First-principles data

* VLi$_{2}$Br$_{4}$ (Cmmm): r²SCAN+U Li root mean square displacement (1D RMSD) at 298 K 0.186 angstrom, V root mean square displacement (1D RMSD) at 298 K 0.113 angstrom, Br root mean square displacement (1D RMSD) at 298 K 0.124 angstrom
* NiMgF$_{5}$ (P2$_{1}$/c): r²SCAN+U Mg root mean square displacement (1D RMSD) at 298 K 0.087 angstrom, Ni root mean square displacement (1D RMSD) at 298 K 0.070 angstrom, F root mean square displacement (1D RMSD) at 298 K 0.106 angstrom
* TlGaSe$_{2}$ (thallium gallium diselenide) (I4/mcm): r²SCAN+rVV10 Tl root mean square displacement (1D RMSD) at 298 K 0.213 angstrom, Ga root mean square displacement (1D RMSD) at 298 K 0.121 angstrom, Se root mean square displacement (1D RMSD) at 298 K 0.118 angstrom
* SrCrF5 (C2/c): r²SCAN+U Sr root mean square displacement (1D RMSD) at 298 K 0.091 angstrom, Cr root mean square displacement (1D RMSD) at 298 K 0.082 angstrom, F root mean square displacement (1D RMSD) at 298 K 0.157 angstrom
* CaZrO3 (R-3): r²SCAN Ca root mean square displacement (1D RMSD) at 298 K 0.079 angstrom, Zr root mean square displacement (1D RMSD) at 298 K 0.064 angstrom, O root mean square displacement (1D RMSD) at 298 K 0.081 angstrom
* HfO$_{2}$ (hafnium dioxide) (Pmn2$_{1}$): r²SCAN Hf root mean square displacement (1D RMSD) at 298 K 0.054 angstrom, O root mean square displacement (1D RMSD) at 298 K 0.071 angstrom
* SnVRh$_{2}$ (I4/mmm): r²SCAN Rh root mean square displacement (1D RMSD) at 298 K 0.074 angstrom, V root mean square displacement (1D RMSD) at 298 K 0.071 angstrom, Sn root mean square displacement (1D RMSD) at 298 K 0.069 angstrom
* C8H6O6Pb (P-1): r²SCAN+rVV10 Pb root mean square displacement (1D RMSD) at 298 K 0.118 angstrom, H root mean square displacement (1D RMSD) at 298 K 0.174 angstrom, C root mean square displacement (1D RMSD) at 298 K 0.112 angstrom, O root mean square displacement (1D RMSD) at 298 K 0.140 angstrom
* Ir$_{2}$MgBa$_{3}$O$_{9}$ (P-3m1): r²SCAN Ba root mean square displacement (1D RMSD) at 298 K 0.073 angstrom, Mg root mean square displacement (1D RMSD) at 298 K 0.074 angstrom, Ir root mean square displacement (1D RMSD) at 298 K 0.050 angstrom, O root mean square displacement (1D RMSD) at 298 K 0.082 angstrom
* Pb$_{3}$Gd$_{5}$ (P6$_{3}$/mcm): r²SCAN Gd root mean square displacement (1D RMSD) at 298 K 0.101 angstrom, Pb root mean square displacement (1D RMSD) at 298 K 0.095 angstrom
* Na$_{4}$GeO$_{4}$ (sodium orthogermanate) (P-1): r²SCAN Na root mean square displacement (1D RMSD) at 298 K 0.112 angstrom, Ge root mean square displacement (1D RMSD) at 298 K 0.077 angstrom, O root mean square displacement (1D RMSD) at 298 K 0.102 angstrom
* Ti$_{2}$Si (I4/mcm): r²SCAN Ti root mean square displacement (1D RMSD) at 298 K 0.063 angstrom, Si root mean square displacement (1D RMSD) at 298 K 0.062 angstrom